First-principles data

## ScPt2Al3 (P6/mmm), on the lattice of YPt2Al3
PBEsol results
c-axis resistivity–mean free path product: 13.74 10⁻¹⁶ Ω m²

## HfCuGe (P4/nmm)
r²SCAN results
c-axis resistivity–mean free path product: 13.58 10⁻¹⁶ Ω m²

## Sr3ZnIn2 (P4/mmm)
PBEsol results
c-axis resistivity–mean free path product: 14.01 10⁻¹⁶ Ω m²

## NiIr5 (P-6m2), on the lattice of NiCu5
PBEsol results
c-axis resistivity–mean free path product: 4.657 10⁻¹⁶ Ω m²